Computed values

1. NbRhGe (F4̄3m, No. 216), for T = 600 K: DFT (r2SCAN) median mean free path (MFP) of heat-conducting phonons 32 nm, median group speed of heat-conducting phonon modes 2.8 km s⁻¹, median heat-carrier lifetime 8.7 ps
2. La₄Cu₄O₄Se₃S (P4mm, No. 99): hybrid DFT (HSE06) high-frequency relative permittivity 6.34, refr. index 2.52, double refraction 0.177, normal-incidence reflectance below the band gap 0.186, electronic polarizability 43.6 Å³ per formula unit